{"compound": "BaPtCdGa2", "space_group": "I-4m2", "system": "-2.25% uniaxial strain along [110]", "method": "r²SCAN", "density of states within about 0.2 eV of the Fermi level [states/eV per atom]": 0.616, "energy relative to the unstrained cell [meV/atom]": 1.365, "uniaxial stress, positive in tension [GPa]": -0.922}
{"compound": "delta′-NbN", "space_group": "P63/mmc", "system": "+1.12% shear strain between [0001] and [1-100]", "method": "GGA-PBEsol", "density of states within about 0.2 eV of the Fermi level [states/eV per atom]": 0.206, "mean Fermi velocity [10⁵ m/s]": 4.703, "energy relative to the unstrained cell [meV/atom]": 0.866, "shear stress [GPa]": 2.376}
{"compound": "tetragonal Co2 Ta1 Ti5", "space_group": "P-4m2", "method": "vdW-DF-cx", "density of states within about 0.2 eV of the Fermi level [states/eV per atom]": 1.376}
{"compound": "AuSnBi", "space_group": "F-43m", "method": "LDA", "density of states within about 0.2 eV of the Fermi level [states/eV per atom]": 0.392, "mean Fermi velocity [10⁵ m/s]": 7.332}
{"compound": "hexagonal Cu1 Sr1", "space_group": "P63/mmc", "method": "GGA-PBEsol", "density of states within about 0.2 eV of the Fermi level [states/eV per atom]": 0.571, "shear modulus (Hill average) [GPa]": 12.74, "Young's modulus (Hill average) [GPa]": 32.93, "elastic constant C11 [GPa]": 59.65, "elastic constant C12 [GPa]": 24.78, "elastic constant C13 [GPa]": 10.82}
{"compound": "rhombohedral Ga1 Sb2 Se1", "space_group": "R3m", "system": "+3.6% shear strain between [0001] and [11-20]", "method": "rev-vdW-DF2", "density of states within about 0.2 eV of the Fermi level [states/eV per atom]": 0.416, "mean Fermi velocity [10⁵ m/s]": 6.469, "energy relative to the unstrained cell [meV/atom]": 0.001, "shear stress [GPa]": 0.157}
{"compound": "Ta2GaCl6", "space_group": "C2/m", "system": "on the lattice of V2GaCl6", "method": "r2SCAN+rVV10", "density of states within about 0.2 eV of the Fermi level [states/eV per atom]": 0.073}
{"compound": "rhombohedral C2 Hf3 N2 Ta1", "space_group": "R-3m", "method": "MS-B86bl", "remark": "doubtful: the k-mesh, or the interpolation on it, may be too coarse", "density of states within about 0.2 eV of the Fermi level [states/eV per atom]": 0.271}
{"compound": "trigonal Mn5 W4", "space_group": "P-3m1", "method": "r²SCAN", "density of states within about 0.2 eV of the Fermi level [states/eV per atom]": 0.873, "spin polarisation near the Fermi level [%]": 48.56, "largest spin moment on one atom [μB]": 2.133}
{"compound": "tetragonal Co1 Ge2 Ni2 Pt1", "space_group": "P4mm", "system": "on the lattice of PdPtNi2Ge2", "method": "SCAN+rVV10", "density of states within about 0.2 eV of the Fermi level [states/eV per atom]": 0.295, "spin polarisation near the Fermi level [%]": -17.30, "largest spin moment on one atom [μB]": 1.408}
{"compound": "orthorhombic Hg2 Mg2 S3 Te1", "space_group": "Pmmm", "method": "rev-vdW-DF2", "density of states within about 0.2 eV of the Fermi level [states/eV per atom]": 0.203}
{"compound": "hexagonal Au3 B2 Yb1", "space_group": "P6/mmm", "method": "MS2", "density of states within about 0.2 eV of the Fermi level [states/eV per atom]": 0.409}
{"compound": "TaPtS4", "space_group": "P2/m", "system": "on the lattice of TaPtSe4", "method": "r²SCAN", "density of states within about 0.2 eV of the Fermi level [states/eV per atom]": 0.515}
{"compound": "trigonal Mo3 Nb4 W2", "space_group": "P-3m1", "system": "+1% biaxial strain in the (0001) plane, other dimensions held", "method": "r²SCAN", "remark": "doubtful", "density of states within about 0.2 eV of the Fermi level [states/eV per atom]": 0.570}
{"compound": "MgSn2Sb2", "space_group": "Cmc21", "method": "r2SCAN-L", "density of states within about 0.2 eV of the Fermi level [states/eV per atom]": 0.267}
{"compound": "MgInMnCl6", "space_group": "P312", "method": "MS-B86bl", "density of states within about 0.2 eV of the Fermi level [states/eV per atom]": 0.126, "spin polarisation near the Fermi level [%]": -43.17, "largest spin moment on one atom [μB]": 4.444}
{"compound": "tetragonal Bi1 P1 Tl2", "space_group": "I-42d", "system": "+3% shear strain between [001] and [110]", "method": "GGA-PBEsol", "density of states within about 0.2 eV of the Fermi level [states/eV per atom]": 0.142, "energy relative to the unstrained cell [meV/atom]": 1.886, "shear stress [GPa]": 0.575}
{"compound": "orthorhombic C2 Ti1 Zr2", "space_group": "Immm", "system": "+3% biaxial strain in the (001) plane", "method": "LDA", "density of states within about 0.2 eV of the Fermi level [states/eV per atom]": 0.538}
{"compound": "rhombohedral Mg4 Pd3 Zn1", "space_group": "R-3m", "method": "HSE06", "density of states within about 0.2 eV of the Fermi level [states/eV per atom]": 0.287, "shear modulus (Hill average) [GPa]": 32.63, "Young's modulus (Hill average) [GPa]": 86.66, "elastic constant C11 [GPa]": 146.0, "elastic constant C12 [GPa]": 61.01, "elastic constant C13 [GPa]": 45.23}
{"compound": "rhombohedral Al4 N3 P1", "space_group": "R3m", "system": "on the lattice of Ga4N3P", "method": "r2SCAN+rVV10", "density of states within about 0.2 eV of the Fermi level [states/eV per atom]": 0.076}
{"compound": "Sc5Pt4Ga", "space_group": "P4/mmm", "method": "GGA-PBEsol", "remark": "doubtful", "density of states within about 0.2 eV of the Fermi level [states/eV per atom]": 0.590}
{"compound": "monoclinic Fe2 Mn1 Ni2 Pt1", "space_group": "P2/m", "method": "AM05", "density of states within about 0.2 eV of the Fermi level [states/eV per atom]": 0.808, "spin polarisation near the Fermi level [%]": -18.67, "largest spin moment on one atom [μB]": 2.782}
{"compound": "B1 InAs", "system": "on the lattice of InP", "method": "r2SCAN+rVV10", "density of states within about 0.2 eV of the Fermi level [states/eV per atom]": 0.465, "mean Fermi velocity [10⁵ m/s]": 8.630}
{"compound": "monoclinic Co1 Fe3 Mn2", "space_group": "C2/m", "system": "-1.6% biaxial strain in the (001) plane", "method": "HSEsol", "density of states within about 0.2 eV of the Fermi level [states/eV per atom]": 0.403, "spin polarisation near the Fermi level [%]": -51.93, "largest spin moment on one atom [μB]": 3.443}